- Cu4ZnAl3 in Pmma, no. 51, Sn at the Al position (site 1 of 3), 1 in every 12 substituted: r²SCAN+SOC D(E) averaged from about 0.4 eV below to about 0.4 eV above EF 0.205 states/eV per atom
- Pd2Au7CuSn6 in Pm, Ag substituting for Au (site 6 of 7), 1 in 14: optPBE-vdW D(E) averaged from about 0.4 eV below to about 0.4 eV above EF 0.358 states/eV per atom
- beta-MoGe2 in I4/mmm, In substituting for Ge, 1 in 18: PBEsol D(E) averaged from about 0.4 eV below to about 0.4 eV above EF 0.290 states/eV per atom
- Sc3GeTe2 in C2/c: r²SCAN+SOC D(E) averaged from about 0.4 eV below to about 0.4 eV above EF 0.404 states/eV per atom
- Ni7SiAl8 in I4/mmm, no. 139, close dopant pair: LDA D(E) averaged from about 0.4 eV below to about 0.4 eV above EF 0.327 states/eV per atom
- Hf3Rh3Ni2B in P-62m, no. 189, neutral Ni-on-Hf antisite, cell size N_atoms = 27: BEEF-vdW D(E) averaged from about 0.4 eV below to about 0.4 eV above EF 0.517 states/eV per atom
- Ni6SiGe in Fm-3m: r²SCAN+rVV10 D(E) averaged from about 0.4 eV below to about 0.4 eV above EF 0.625 states/eV per atom
- VMoB2 in Pmc21, no. 26: SCAN+rVV10 D(E) averaged from about 0.4 eV below to about 0.4 eV above EF 0.436 states/eV per atom, VB–MoB mixing energy (Pnma endmembers as reference) -25.20 meV atom⁻¹
- La2MnRh4Ge3 in P-4m2, no. 115: r2SCAN (remark: not the ground state) D(E) averaged from about 0.4 eV below to about 0.4 eV above EF 0.551 states/eV per atom, spin polarization ratio near the Fermi energy -4.51 %, maximum local spin moment 3.988 μ_B
- V2Cl3Br3 in P-62m, no. 189, Ti at the vanadium position, 25% Ti substitution: r²SCAN+D3(BJ) D(E) averaged from about 0.4 eV below to about 0.4 eV above EF 0.398 states/eV per atom, spin polarization ratio near the Fermi energy 98.11 %, total spin magnetic moment of the cell 6.998 μ_B, maximum local spin moment 2.127 μ_B
- Cu6NbWTe8 in P-4m2, no. 115, neutral Cu-on-Te antisite (next to 3 Cu and 1 W), cell size N_atoms = 32: HSE06 D(E) averaged from about 0.4 eV below to about 0.4 eV above EF 0.164 states/eV per atom
- Nb2GaC MAX phase in P63/mmc, no. 194, N at the C position, 1 in every 8 substituted: LDA D(E) averaged from about 0.4 eV below to about 0.4 eV above EF 0.422 states/eV per atom
- Pd4Pt4Si in Cm, no. 8: PBEsol D(E) averaged from about 0.4 eV below to about 0.4 eV above EF 0.953 states/eV per atom
- La2Au4ZnGa3 in C222, no. 21, Zr at the La position, 1 in every 6 substituted: HSE06 D(E) averaged from about 0.4 eV below to about 0.4 eV above EF 0.442 states/eV per atom
- YMnC2 in P63/mmc, no. 194, Ge at the C position, 1 in every 16 substituted: SCAN+rVV10 D(E) averaged from about 0.4 eV below to about 0.4 eV above EF 0.349 states/eV per atom, spin polarization ratio near the Fermi energy 12.56 %, total spin magnetic moment of the cell 20.13 μ_B, maximum local spin moment 3.040 μ_B
- Cu5In in P-62m, no. 189: HISS D(E) averaged from about 0.4 eV below to about 0.4 eV above EF 0.219 states/eV per atom
- cubic Laves phase HfFe2: optB86b-vdW D(E) averaged from about 0.4 eV below to about 0.4 eV above EF 0.919 states/eV per atom, spin polarization ratio near the Fermi energy -12.78 %, maximum local spin moment 1.742 μ_B
- SrCoGa5 in P4/mmm, no. 123, Ge at the Ga position (12-fold site), 1 in every 20 substituted: r2SCAN D(E) averaged from about 0.4 eV below to about 0.4 eV above EF 0.367 states/eV per atom
- D022 MoNi3, neutral Mo vacancy, cell size N_atoms = 36: PBEsol D(E) averaged from about 0.4 eV below to about 0.4 eV above EF 0.804 states/eV per atom
- La3Cu3Al in P21/m, no. 11: PBEsol D(E) averaged from about 0.4 eV below to about 0.4 eV above EF 0.915 states/eV per atom
- Zr4TiNbN6 in P3m1, no. 156, O at the N position (site 2 of 6), 1 in every 24 substituted: PBEsol (remark: doubtful: the cell isn't fully relaxed) D(E) averaged from about 0.4 eV below to about 0.4 eV above EF 0.375 states/eV per atom
- MoVS3Se in P3m1, neutral Mo vacancy (next to 3 S and 3 Se), 36-atom cell: HSE06+D3(BJ) D(E) averaged from about 0.4 eV below to about 0.4 eV above EF 0.151 states/eV per atom, spin polarization ratio near the Fermi energy 20.40 %, total spin magnetic moment of the cell 6.324 μ_B, maximum local spin moment 1.122 μ_B
- Co2Al3 in I4/mmm, no. 139, neutral Al vacancy (next to 9 Al and 5 Co), cell size N_atoms = 25: LDA D(E) averaged from about 0.4 eV below to about 0.4 eV above EF 0.531 states/eV per atom, spin polarization ratio near the Fermi energy 7.54 %, total spin magnetic moment of the cell 2.851 μ_B, maximum local spin moment 0.409 μ_B
- TaMo3Se8 in Pmm2, no. 25, Cl at the Se position (site 3 of 4), 1 in every 16 substituted: rVV10 D(E) averaged from about 0.4 eV below to about 0.4 eV above EF 0.439 states/eV per atom
- La2Au4CuGa3 in P-4m2, no. 115: r2SCAN D(E) averaged from about 0.4 eV below to about 0.4 eV above EF 0.518 states/eV per atom
- V5Al2C3 in R-3m, no. 166: rev-vdW-DF2 D(E) averaged from about 0.4 eV below to about 0.4 eV above EF 0.519 states/eV per atom
- Hf3Cu4Si4 in C2/m, no. 12: r2SCAN D(E) averaged from about 0.4 eV below to about 0.4 eV above EF 0.370 states/eV per atom
- SrPdSi3 in Fmm2, no. 42: MS-PBEl D(E) averaged from about 0.4 eV below to about 0.4 eV above EF 0.308 states/eV per atom
- Hf3Ge2 in P4/mbm, no. 127, In at the Ge position, 1 in every 12 substituted: HSE06 D(E) averaged from about 0.4 eV below to about 0.4 eV above EF 0.518 states/eV per atom
- ScZnGa5 in P4/mmm, no. 123, neutral B interstitial, cell size N_atoms = 28: PBEsol D(E) averaged from about 0.4 eV below to about 0.4 eV above EF 0.360 states/eV per atom
- RhCo2Ni9 in P4/mmm, no. 123, neutral Co-on-Rh antisite, cell size N_atoms = 48: r2SCAN D(E) averaged from about 0.4 eV below to about 0.4 eV above EF 1.069 states/eV per atom, spin polarization ratio near the Fermi energy -72.03 %, total spin magnetic moment of the cell 48.05 μ_B, maximum local spin moment 2.070 μ_B
- La2Ru3Ni in R-3m: HSEsol D(E) averaged from about 0.4 eV below to about 0.4 eV above EF 0.494 states/eV per atom